Simulation summary

tetragonal polymorph of Hf0.5Zr0.5O2 (P42/nmc) with germanium replacing 6.25% of the host cations, clamped to the polar phase's (001) plane at -3% biaxial strain, in its own lowest orientation, one quasi-random Hf15Zr15Ge2O64 cell by r2SCAN+rVV10 (remark: the tetragonal cell is distorted, and is tetragonal only on average) → effective number of nearest neighbors of Ge 4.0, d_mean(Ge), bond length 1.772 Å, effective number of nearest neighbors of Hf 6.2, d_mean(Hf), bond length 2.099 Å, effective number of nearest neighbors of Zr 6.5, d_mean(Zr), bond length 2.129 Å
polar orthorhombic ZrO2 with Ge substituting for 6.25% of the cations, (111) film at -1% biaxial strain, one quasi-random Zr30Ge2O64 cell by r2SCAN+rVV10 → effective number of nearest neighbors of Ge 5.4, d_mean(Ge), bond length 1.904 Å, effective number of nearest neighbors of Zr 6.5, d_mean(Zr), bond length 2.129 Å, effective number of nearest neighbors of O 3.2, d_mean(O), bond length 2.109 Å
polar orthorhombic Hf0.5Zr0.5O2 whose cation sites are 12.5% Al and 6.25% Ge, with 3.12% of the O sites vacant to compensate, stress-free, one quasi-random Hf13Zr13Al4Ge2O62 cell by r2SCAN+rVV10 (remark: the polar phase is strongly distorted) → effective number of nearest neighbors of Ge 5.2, d_mean(Ge), bond length 1.893 Å, effective number of nearest neighbors of O 2.9, d_mean(O), bond length 2.052 Å
polar orthorhombic (Pca21) Hf0.5Zr0.5O2 with La on 6.25% of the cation sites, Ge on 3.12% of the cation sites and compensating vacancies on 1.56% of the O sites, stress-free, one quasi-random Zr15Hf14La2GeO63 cell by r2SCAN+rVV10 → effective number of nearest neighbors of Ge 4.9, d_mean(Ge), bond length 1.863 Å, effective number of nearest neighbors of O 3.2, d_mean(O), bond length 2.127 Å
Ge-Ti co-doped m-Hf0.5Zr0.5O2 (P21/c), 3.12 cat% Ge and 3.12 cat% Ti, stress-free, one quasi-random Hf15Zr15GeTiO64 cell by r2SCAN+rVV10 → effective number of nearest neighbors of Ge 5.6, d_mean(Ge), bond length 1.927 Å, effective number of nearest neighbors of Hf 6.7, d_mean(Hf), bond length 2.126 Å, effective number of nearest neighbors of Zr 6.6, d_mean(Zr), bond length 2.132 Å
superlattice of alternating rutile TiO2 and GeO2 layers in the (001) orientation, 5 and 1 cation planes in turn, stress-free, space group C2/m by r2SCAN+rVV10 (remark: not checked against measurements) → effective number of neighbours coordinating germanium 6, maximum Ge displacement from the ideal position 0.00 Å, maximum O displacement from the ideal position 0.05 Å
polar orthorhombic (Pca21) Hf0.5Zr0.5O2 with La on 12.5% of the cation sites, Ge on 6.25% of the cation sites and compensating vacancies on 3.12% of the O sites, stress-free, one quasi-random Hf13Zr13La4Ge2O62 cell by r2SCAN+rVV10 → effective number of nearest neighbors of Ge 4.4, d_mean(Ge), bond length 1.820 Å, effective number of nearest neighbors of O 3.0, d_mean(O), bond length 2.104 Å
(Gd,Ge):Hf0.5Zr0.5O2, tetragonal P42/nmc, 12.5% Gd plus 6.25% Ge cation-site substitution with compensating vacancies on 3.12% of O sites, stress-free, one quasi-random Hf13Zr13Gd4Ge2O62 cell by r2SCAN+rVV10 → effective number of nearest neighbors of Ge 4.0, d_mean(Ge), bond length 1.788 Å, effective number of nearest neighbors of O 3.1, d_mean(O), bond length 2.115 Å